{"compound": "bare AlN(10-10)", "system": "ordered monolayer of the alcohol C8H18O (R-OH → RO* + H*, R = octyl, H* on a surface anion), 4.32 molecules per nm², 2 per cell", "method": "optB88-vdW on rev-vdW-DF2 geometries", "remark": "this kind of calculation missed its lab check; such changes were mostly too negative", "work function shift ΔΦ on coating (vacuum-level step, excluding band bending) [eV]": -0.18}
{"compound": "H-passivated diamond(111) surface, with every outermost C atom capped by one H", "system": "ordered monolayer of the alkene C8H8 (C-H* + R-CH=CH2 → C-CH2CH2R*, R = phenyl), 2-molecule cell, 5.21 molecules/nm²", "method": "r2SCAN+rVV10 on rev-vdW-DF2 geometries", "remark": "this kind of calculation missed its lab check; such changes were mostly too negative", "work function shift ΔΦ on coating (vacuum-level step, excluding band bending) [eV]": -0.26}
{"compound": "bare (0001) surface of θ-TaN ending in an Ta layer", "system": "ordered monolayer of the phosphonic acid C8H19O3P (R-PO(OH)2 → RPO3H* + ½ H2, R = octyl), 2-molecule cell, 3.84 molecules/nm²", "method": "rev-vdW-DF2", "remark": "this kind of calculation missed its lab check; such changes were mostly too negative; a head's P has sunk onto the metal, so it's no plain phosphonate; a packing that reacted further is lower, so the layer may not last; a proton has passed between the heads, so the equation gives their average form", "WF shift vs. uncoated substrate [eV]": -2.16}
{"compound": "bare monoclinic WO3(001)", "system": "ordered monolayer of C6H6O (R-OH → RO* + H*, R = phenyl, H* on a surface anion), 1.84 molecules per nm², 1 per cell", "method": "rev-vdW-DF2", "remark": "this kind of calculation missed its lab check; such changes were mostly too negative; protons moved, so the layer isn't quite the equation's product", "work function shift ΔΦ on coating (vacuum-level step, excluding band bending) [eV]": -0.95}
{"compound": "pristine (111) facet of Pt", "system": "ordered monolayer of the phosphonic acid C2H7O3P (R-PO(OH)2 → RPO3H* + ½ H2, R = ethyl), 2-molecule cell, 4.28 molecules/nm²", "method": "rev-vdW-DF2", "remark": "this kind of calculation missed its lab check; such changes were mostly too negative", "WF shift vs. uncoated substrate [eV]": -2.09}
{"compound": "clean wurtzite ZnO(10-10)", "system": "ordered monolayer of the alcohol C10H5F17O (R-OH → RO* + H*, R = 1H,1H,2H,2H-perfluorodecyl, H* on a surface anion), 1-molecule cell, 1.99 molecules/nm²", "method": "optB88-vdW on rev-vdW-DF2 geometries", "remark": "this kind of calculation missed its lab check; such changes were mostly too negative", "work function shift ΔΦ on coating (vacuum-level step, excluding band bending) [eV]": -0.51}
{"compound": "pristine (111) facet of Al", "system": "ordered monolayer of the phosphonic acid C10H6F17O3P (R-PO(OH)2 → RPO3* + H2, R = 1H,1H,2H,2H-perfluorodecyl), 1-molecule cell, 2.9 molecules/nm²", "method": "rev-vdW-DF2", "remark": "this kind of calculation missed its lab check; such changes were mostly too negative; a thicker slab binds a little more weakly", "WF shift vs. uncoated substrate [eV]": 0.79}
{"compound": "bare (100) surface of TiC", "system": "ordered monolayer of the amine C4H11N (R-NH2 → RNH2*, R = butyl), 2-molecule cell, 4.29 molecules/nm²", "method": "r2SCAN+rVV10 on rev-vdW-DF2 geometries", "remark": "this kind of calculation missed its lab check; such changes were mostly too negative", "WF shift vs. uncoated substrate [eV]": -2.27}